DFT results

Within r²SCAN+rVV10, Sr3NbAs4 (Pnma) is found to have a partial DOS of Sr 4d states at E_F per eV and Sr atom of 0.046, a partial DOS of Nb 4d states at E_F per eV and Nb atom of 0.24, a partial DOS of As 4s states at E_F per eV and As atom of 0.011 and a partial DOS of As 4p states at E_F per eV and As atom of 0.097.

RbLiMgBr4 (P2_1/m) was studied in r²SCAN+rVV10 shifted to the HSE06 gap, where its refractive index along the b axis at 589 nm equals 1.72, its refractive index at 589 nm at 18° to the c axis equals 1.72 and its real part of the refractive index at 589 nm with the electric field 32° off the a axis equals 1.74.

PdSe2S4Br2 (P-1) was studied in r²SCAN+rVV10, where its average Bader charge of Pd equals 0.36 e, its average Bader charge of Se equals 0.34 e, its average Bader charge of S equals -0.06 e and its average Bader charge of Br equals -0.39 e.

Within r²SCAN+rVV10, LiCdSI (R3m) is found to have a ΔE_hull of 45 meV per atom, a cohesive energy (E_coh) of 2.90 eV/atom, a volumetric mass density of 4.19 g/cc and a SOC-corrected formation energy of -1.023 eV/atom.